DFT results

Nb<sub>2</sub>ZrPdSi<sub>4</sub> (Pm), on the lattice of Nb2TiPdSi4 / DFT (PBEsol) / density of electronic states g(E) within roughly 0.2 eV on either side of the Fermi level: 0.370 states/eV per atom
VPb<sub>2</sub> (P6<sub>2</sub>22) / WC / density of electronic states g(E) within roughly 0.2 eV on either side of the Fermi level: 0.821 states/eV per atom / spin polarisation in the vicinity of the Fermi level: 14.52 % / highest spin moment of any atom: 1.671 μ_B